Q: What does DFT (r2SCAN) give for La4As2O3S6 in Iba2?
A: The G-modulus is 24.0 GPa, the E is 61.5 GPa, the Poisson's ratio is 0.28, the crystal density is 4.58 g/cm³, the hydrostatic bulk modulus is 45.6 GPa and the universal anisotropy index A^U is 0.82.

Q: What does DFT (r2SCAN) give for Ag2ZrTeO6 in R-3, No. 148?
A: The G-modulus is 74.2 GPa, the E is 195 GPa, the Poisson's ratio is 0.32, the crystal density is 7.16 g/cm³, the hydrostatic bulk modulus is 177 GPa and the universal anisotropy index A^U is 0.30.

Q: What does r2SCAN+U give for Ba3Cr2O7 in P-1?
A: The G-modulus is 54.2 GPa, the E is 137 GPa, the Poisson's ratio is 0.27, the crystal density is 6.30 g/cm³, the hydrostatic bulk modulus is 95.9 GPa and the universal anisotropy index A^U is 0.62.

Task: estimate the r2SCAN+U result for BaSr2CoF8 in P2/m.
Answer: G-modulus 28.1 GPa, E 74.6 GPa, Poisson's ratio 0.33, crystal density 4.63 g/cm³, hydrostatic bulk modulus 71.0 GPa and universal anisotropy index A^U 0.24

Task: estimate the DFT (r2SCAN) result for Y2ZnGa in P4/mmm.
Answer: G-modulus 43.2 GPa, E 107 GPa, Poisson's ratio 0.24, crystal density 5.73 g/cm³, hydrostatic bulk modulus 68.7 GPa and universal anisotropy index A^U 0.67

Task: estimate the DFT (r2SCAN) result for CaLa4Zn in P4/mmm, No. 123.
Answer: G-modulus 16.6 GPa, E 41.0 GPa, Poisson's ratio 0.24, crystal density 5.17 g/cm³, hydrostatic bulk modulus 25.8 GPa and universal anisotropy index A^U 0.99

Task: estimate the DFT (r2SCAN) result for Ti2FeB2 in Cmmm, No. 65.
Answer: G-modulus 157 GPa, E 365 GPa, Poisson's ratio 0.16, crystal density 5.51 g/cm³, hydrostatic bulk modulus 180 GPa and universal anisotropy index A^U 0.31

Task: estimate the DFT (r2SCAN) result for CaMg3Ag4 in P4/mmm, No. 123.
Answer: G-modulus 24.9 GPa, E 65.5 GPa, Poisson's ratio 0.31, crystal density 5.68 g/cm³, hydrostatic bulk modulus 58.7 GPa and universal anisotropy index A^U 1.1